DFT results

Within r²SCAN+rVV10, LiCe2Br6 (C2/m) is found to have an absolute difference between majority- and minority-spin VBM energies of 3.45 eV and an energy separation between the spin-up and spin-down conduction band minima of 0.21 eV.